DFT results

silicon, substitutional cadmium dopant (Cd(Si)), charge -1, spin 1/2, about Cs symmetry, nucleus: Si with 4 Si at 2.36 Å, 3.72 Å from the atom with the most spin, mean of 2 alike | PBEsol on HSE06 geometries (remark: sensitive to the k-mesh) | net spin on the atom (in its Voronoi cell): 0.032 electrons
alpha-quartz silica (P3221, No. 154), complex of nitrogen substituting for oxygen and fluorine in an interstitial position (N(O)–F(i)), charge -1, spin 1/2, about C1 symmetry, nucleus: Si with 3 O at 1.62 to 1.63 Å and 1 N at 1.69 Å, 1.69 Å from the atom with the most spin | DD-PBE0 on HSE06 geometries | net spin on the atom (in its Voronoi cell): 0.023 electrons
baddeleyite-type hafnium oxide, manganese substituting for hafnium (Mn(Hf)), charge +1, spin 2, about C1 symmetry, nucleus: O with 3 Hf at 2.05 to 2.14 Å, 5.19 Å from the atom with the most spin | r2SCAN on HSE06 geometries (remark: the ground state is unsure) | net spin on the atom (in its Voronoi cell): 0.100 electrons
4H-silicon carbide (P63mc, No. 186), complex of fluorine substituting for carbon and phosphorus substituting for silicon (F(C)–P(Si)), 4H polytype, charge +1, spin 1/2, on the hexagonal site of Si and the quasi-cubic site of C, about C1 symmetry, nucleus: P with 3 C at 1.84 to 1.87 Å, part of the defect, 3.23 Å from the atom with the most spin | DD-PBE0 on HSE06 geometries | net spin on the atom (in its Voronoi cell): 0.087 electrons
zinc-blende SiGe (F-43m, No. 216), vacant germanium site (Va(Ge)), an ordered alloy, charge -2, spin 1, about D2d symmetry, nucleus: Si with 4 Ge at 2.40 to 2.41 Å, 4.19 Å from the atom with the most spin, mean of 8 alike | r2SCAN on HSE06 geometries (remark: a lower, rearranged state exists; the state is in doubt) | net spin on the atom (in its Voronoi cell): 0.018 electrons
beta-Si3N4 (P63/m), C on Si's site next to interstitial H, charge 0, spin 1/2, about Cs symmetry, nucleus: Si with 4 N at 1.72 to 1.77 Å, 2.72 Å from the atom with the most spin, mean of 2 alike | PBEsol on HSE06 geometries (remark: this charge is never the stable one) | net spin on the atom (in its Voronoi cell): 0.011 electrons